{"formula": "gaseous Re(CH3CH(CH3)O)F5", "xc": "ωB97X-D3(BJ)", "dipole moment [D]": 6.11}
{"formula": "fully OH-capped Si(111) (1:1 ratio of OH to top-layer Si)", "case": "etch step (*Si)3Si(OH) + HF(g) + HF(g) → (*Si)2SiF(OH) + *SiH + HF(g) (HF breaking the Si-Si back bond, with a second HF as the proton's relay), cell area 1.15 nm²", "xc": "transition-state theory on HSE06-D3(BJ)//r2SCAN+rVV10", "remark": "r2SCAN+rVV10 missed its lab check on barriers", "log10 of the rate constant in s⁻¹ for reaction from the adsorbed state at 25 °C": -22.5, "log10 of the rate constant in s⁻¹ for reaction from the adsorbed state at 250 °C": -6.7, "log10 of the rate constant in s⁻¹ for reaction from the adsorbed state at 600 °C": 1.8}